{"compound": "rhombohedral Ga₂WN₄", "space_group": "R3̄", "method": "r2SCAN with the gap of HSE06, with independent particles", "highest principal refractive index at 532 nm": 2.46}
{"compound": "cubic ZrOS", "method": "r2SCAN with the gap of HSE06, with independent particles", "highest principal refractive index at 532 nm": 2.71}